{"compound": "wurtzite AlN", "space_group": "P63mc", "system": "Pd on Al's site, charge -1, spin 1, about Cs symmetry, nucleus: Al with 4 N at 1.89 to 1.91 Å, 4.94 Å from the atom with the most spin", "method": "PBEsol on HSE06 geometries", "²⁷Al quadrupolar coupling constant [MHz]": 1.34, "N↑ − N↓ in the atom's Voronoi cell [electrons]": 0.006}